PET-MAD-S 1.6 (machine-learned potential) run on indium antimonide-IV (Cmcm) finished: formation energy = 0.0 eV/atom [experimental value: InSb (cubic, F-43m): formation enthalpy = -30.5 kJ/mol (298 K)]
PBE run on WTiSi2 (P-6m2) finished: formation energy = -0.3 eV/atom
r²SCAN run on TiMnN (I-4m2) (remark: doubtful: it includes the strain energy of another functional's geometry) finished: formation energy = -1.0 eV/atom
PBEsol run on Al3Cu2Rh (Fmm2) finished: formation energy = -0.3 eV/atom